PET-MAD-S 1.6 (machine-learned potential) gives SeS (C2) (C2 order with 33% unlike pairs) (remark: doubtful: it includes the strain energy of another functional's geometry) a total energy minus that of the C2 configuration in which 100% of pairs are unlike of -26.39 meV per atom.

PBE+D4 predicts that MgZnAs2O7 (C2/m) (C2 chemical order, 67% hetero-pairs) (remark: doubtful: it includes the strain energy of another functional's geometry) has a total energy minus that of the C2 configuration in which 100% of pairs are unlike of 1.977 meV per atom.

LAK predicts that YScSi2O7 (C2/c) (C2 order with 33% unlike pairs) (remark: doubtful: it includes the strain energy of another functional's geometry) has a total energy minus that of the C2 configuration in which 100% of pairs are unlike of 21.13 meV per atom.

PBEsol predicts that Cs2BiSbO4 (C2) (C2 order with 33% unlike pairs) has a total energy minus that of the C2 configuration in which 100% of pairs are unlike of 0.775 meV per atom.